[r2SCAN+rVV10] 4H-SiC(0001̄) with one H on each top C atom, after adsorbing 3.1 HF per nm², periodic surface cell, 0.98 nm² in area (remark: a rebuilt layer, which a real surface needn't reach; from a provisional projection; on the hexagonally stacked one of this polytype's two terraces): mean ICOHP in the unmodified structure for the back bonds to C that remain intact when surface Si binds 3 added F and is lifted = -7.27 eV, mean post-modification ICOHP of the unbroken back bonds to carbon for a lifted surface silicon atom bonded to 3 of the added fluorine atoms = -8.11 eV